Q: What does hybrid DFT (HSE06) give for Mg on Ga's site in GaAl7N8 (space group Cm) (remark: further charges may be stable)?
A: The zero-phonon transition energy for electron capture by the q = 0 defect is 4.56 eV, the d_FC (electron capture, initial charge state 0) is 0.68 eV, the mean phonon energy E_ph for capture of an electron by the 0 charge state is 75 meV, the lower limit on the Huang–Rhys factor for electron capture by a center of charge 0 is 9.0, the classical nonradiative multiphonon (NMP) barrier for electron capture in charge state 0 is 5.57 eV and the PL band maximum ħω_max for radiative capture of a CBM electron in charge state 0 is 3.89 eV.